Calculated properties

Calculations on the (100) Pd3Ag surface in I4/mmm, tetragonal (3.9 Å thick film) with DFT (PBE) (remark: doubtful: it includes the strain energy of another functional's geometry) yield a surface energy γ of 1.39 J m-2.
With DFT (PBE), we obtain for Zn substituting for Ag in Lu2IrAgBi2 in R3m (1 in 4) a near-Fermi-level density of states (DOS, window half-width ≈ 0.4 eV) of 0.211 states/eV per atom.
With PET-OMAD-S (machine-learned potential), we obtain for L12 PdAu3 in Pm-3m, cubic an enthalpy of mixing ΔH_mix with respect to pure Fm-3m palladium and Fm-3m gold of -79.92 meV atom⁻¹.
Calculations on MgCd3S4 in Pm-3m, cubic with DFT (PBE) yield a volume of 20.2 Å³ per atom.
Calculations on a sheet of 3R-NbS2 in R3m, rhombohedral (1 ML) with PBE+D3(BJ) yield a near-Fermi-level density of states (DOS, window half-width ≈ 0.2 eV) of 0.858 states/eV per atom.
Calculations on Al2SnO5 in Cmcm with SevenNet-0 (machine-learned potential) yield a formation energy of -2.47 eV atom⁻¹.
Calculations on neutral Al_Ga in GaAlAs2 in Pmc2_1, orthorhombic (32-atom simulation cell) with DFT (PBE) yield an average displacement of first-nearest-neighbor atoms away from the defect site of -0.013 Å and a max. displacement of host atoms of 0.017 Å.
Calculations on FeAs4 in C2/c, monoclinic with PET-OMat-S (machine-learned potential) yield a Hill shear modulus of 62.86 GPa, a Hill-averaged Young's modulus of 154.6 GPa, a Poisson's ratio (Voigt–Reuss–Hill average) of 0.230, a polycrystalline P-wave velocity of 5.301 km/s, a polycrystalline shear wave velocity of 3.139 km/s and a Debye temperature from elastic wave velocities of 391.3 K.
Calculations on YInGa2Al2N6 in P1, triclinic with rev-vdW-DF2 yield a formation energy of -1.01 eV atom⁻¹.
Calculations on the (0001) surface plane of quartz (SiO2) in P3_221, trigonal (7.3 Å thick film) with DFT (PBEsol) yield an electron affinity χ of 4.92 eV. Experimentally, SiO2 (amorphous) has an electron affinity of 0.9 eV (298 K).
With DFT (PBEsol), we obtain for Li4SiGeO6 in Cm, monoclinic an average distance from Ge to its 4 nearest neighbors of 1.773 Å and an average distance from Si to its 4 nearest neighbors of 1.652 Å.
With DFT (PBEsol), we obtain for La_Sr in SrPd2As2 in I4/mmm, tetragonal (sublattice concentration 1/5) a near-Fermi-level density of states (DOS, window half-width ≈ 0.4 eV) of 0.406 states/eV per atom.
Calculations on neutral Va_Te (site 2 of 5) in BiSb3STe5 in Cm, monoclinic (30-atom supercell, elemental reference states) with PBE+D3 (remark: doubtful: it includes the strain energy of another functional's geometry) yield a defect formation enthalpy ΔH_f of 1.44 eV.
Calculations on C15 CaIr2 with r2SCAN meta-GGA yield a near-Fermi-level density of states (DOS, window half-width ≈ 0.4 eV) of 0.806 states/eV per atom.
Calculations on the (11-20) Mg2PCl surface in P3m1, trigonal (7.9 Å thick film) with HSE06@PBE yield a calculated E_g (direct) of 2.290 eV.
Calculations on Au2Pb in I41/amd (under -0.8% of biaxial strain in the (001) plane) with DFT-LDA yield a calculated E_LUMO − E_HOMO of 0.000 eV.
Calculations on neutral Va_N (site 2 of 4) in SnGeSiN4 in Cc, monoclinic (28-atom simulation cell) with DFT (PBEsol) yield an average displacement of first-nearest-neighbor atoms away from the defect site of -0.092 Å and a max. displacement of host atoms of 0.440 Å.
Calculations on a sheet of BN in Fmm2 (3 layers) with rev-vdW-DF2 yield an ionisation energy of 5.88 eV.
With RPBE, we obtain for CrCTe in Pmn21 (remark: doubtful: it includes the strain energy of another functional's geometry) a formation energy of 0.59 eV atom⁻¹.
Calculations on Ge_Sb (next to 2 S, 2 Se and 1 Te) in AsSb3STe2Se3 in Cm, monoclinic (sublattice concentration 1/9) with DFT (PBEsol) yield a unit-cell parameter a of 14.15 Å, a lattice parameter b of 3.936 Å, a lattice parameter c of 9.717 Å, a ⟨d⟩ from the doped site to its 5 NNs of 2.791 Å and an atomic volume change ΔΩ/Ω_0 of -1.736 %.
Calculations on neutral Va_In in CuAu-ordered InGaSb2 in P-4m2, tetragonal (32-atom supercell, elemental reference states) with DFT-LDA (remark: doubtful: it includes the strain energy of another functional's geometry) yield a defect formation enthalpy ΔH_f of 2.84 eV.
Calculations on the (100) Co4Pt2Ni surface in C2/m, monoclinic (4.2 Å thick film) with optB88-vdW yield a near-Fermi-level density of states (DOS, window half-width ≈ 0.2 eV) of 1.346 states/eV per atom, a spin polarisation of the electronic states near the Fermi level of -73.41 % and a largest local magnetic moment (spin contribution) of 1.907 μ_B.
Calculations on the (11-20) NiSnSb2 surface in R3m, rhombohedral (6.3 Å thick film) with DFT (PBE) yield a near-Fermi-level density of states (DOS, window half-width ≈ 0.2 eV) of 0.729 states/eV per atom.
With rev-vdW-DF2, we obtain for GeIn2Te4 in R3m, rhombohedral a formation energy of -0.21 eV atom⁻¹.